orthorhombic neodymium oxide chloride [No. 67] | DFT-PBE (remark: doubtful) | CBM effective mass 7.94 m_0
monoclinic Ge$_3$Si$_3$N$_8$ [No. 9], biaxially strained by +2% in the (010) plane | DFT-PBE | CBM effective mass 0.35 m_0
AlB5As6 [Amm2] | PBE+D3(BJ) | CBM effective mass 0.15 m_0
trigonal GeSiO$_4$ [No. 149] | LAK | CBM effective mass 0.53 m_0
trigonal W$_4$Se$_3$Te$_5$ [No. 156] | DFT (LDA) | CBM effective mass 0.48 m_0
rhombohedral Ga$_2$InN$_3$ [No. 146], +0.8% [0001] uniaxial strain | mBJ | CBM effective mass 0.19 m_0
phosgenite-type Pb$_2$CO$_3$Br$_2$, at 5 GPa | LAK | CBM effective mass 0.53 m_0
monoclinic SiGeN$_2$O [No. 9] | DFT-r2SCAN | CBM effective mass 0.42 m_0
monoclinic MnZnAl$_4$Te$_8$ [No. 5] | DFT-PBEsol | CBM effective mass 0.51 m_0
trigonal Sc$_2$Ge$_2$Te$_5$ [No. 164], under biaxial strain of +1% in the (11$\bar{2}$0) plane, other dimensions fixed | rev-vdW-DF2 (remark: doubtful) | CBM effective mass 0.49 m_0
Cs2Te3 [Cmc21] | DFT-PBE | CBM effective mass 0.49 m_0
orthorhombic GaAlB$_2$P$_4$ [No. 25] | DFT (LDA) | CBM effective mass 0.36 m_0
tetragonal hafnium zirconate [No. 115], at 4 GPa | rev-vdW-DF2 | CBM effective mass 0.87 m_0
monoclinic GeSi$_2$O$_6$ [No. 5], under uniaxial strain of +2.4% in the [100] direction, other dimensions fixed | DFT (LDA) | CBM effective mass 0.61 m_0
In2ClBr [R-3m] | WC (remark: doubtful) | CBM effective mass 0.24 m_0
KAuSeO6 [P312], at 12 GPa | PBEsol+D3(BJ) | CBM effective mass 2.43 m_0
rhombohedral In$_3$Sc$_2$N$_5$ [No. 166] | vdW-DF-cx | CBM effective mass 0.17 m_0
ScGaO3 [Cm], -1.6% biaxial strain in the (010) plane | DFT-r2SCAN | CBM effective mass 0.46 m_0
GeHf2O6 [C2] | DFT (LDA) | CBM effective mass 0.69 m_0
Sb$_2$SeTe$_2$, free-standing 2D crystal, strained +1.2% along both in-plane axes | DFT (LDA) | CBM effective mass 0.09 m_0
rhombohedral sodium metaniobate [No. 161], -1.5% [0001] uniaxial strain | DFT-PBE (remark: doubtful) | CBM effective mass 0.97 m_0
monoclinic GaB$_4$P$_5$ [No. 8], biaxially strained by +2.4% in the (001) plane | LAK | CBM effective mass 0.32 m_0
trigonal K$_2$PtC$_2$ [No. 164], biaxially strained by +1% in the (0001) plane | DFT-PBEsol (remark: doubtful: the differences between the cells may be largely numerical noise or rounding) | CBM effective mass 0.23 m_0
ZnSiN2 [R3m] | DFT (LDA) (remark: doubtful) | CBM effective mass 0.27 m_0
Ag3NbS4 [P-43m] | DFT-PBE | CBM effective mass 1.43 m_0
rhombohedral In$_3$AlPAs$_3$ [No. 160], biaxially strained by +0.75% in the (0001) plane | PBE+D3(BJ) | CBM effective mass 0.03 m_0
orthorhombic Pb$_2$TiSnO$_6$ [No. 25], +3.38% shear deformation between [100] and [001] | DFT (LDA) (remark: doubtful) | CBM effective mass 0.67 m_0
monoclinic Zn$_2$SO$_4$ [No. 13], biaxially strained by -0.75% in the (001) plane | PBE+D3(BJ) | CBM effective mass 0.40 m_0
monoclinic Al$_2$Ga$_2$P$_2$AsSb [No. 8], biaxially strained by -1.5% in the (100) plane | DFT-PBEsol | CBM effective mass 0.28 m_0
rhombohedral Y$_2$AlGaO$_6$ [No. 146] | DFT-r2SCAN | CBM effective mass 0.45 m_0
orthorhombic W$_2$TeO$_9$ [No. 65], +4.5% shear deformation between [100] and [001] | DFT (LDA) (remark: doubtful) | CBM effective mass 0.24 m_0
trigonal CdZnS$_2$ [No. 156], biaxially strained by -2.4% in the (10$\bar{1}$0) plane | DFT-PBE | CBM effective mass 0.15 m_0